Calculated properties

cubic BAs (F-43m)
functional: optB88-vdW
E_form: -0.03 eV per atom

Li2TaOsO6 (R3)
functional: MACE-MPA-0 (machine-learned potential)
G_VRH: 73.99 GPa
E_Hill: 184.7 GPa
single-crystal elastic constant C11: 214.8 GPa
single-crystal elastic constant C12: 54.60 GPa
single-crystal elastic constant C13: 90.30 GPa
single-crystal elastic constant C33: 200.2 GPa

B20 AlPt (P2_13)
functional: DFT (PBEsol)
average volume per atom: 14.4 A^3/atom

ordered Zr0.5Ti0.5Si (Pmc2_1)
functional: DFT-LDA
D(E) averaged from about 0.2 eV below to about 0.2 eV above E_F: 0.295 states/eV per atom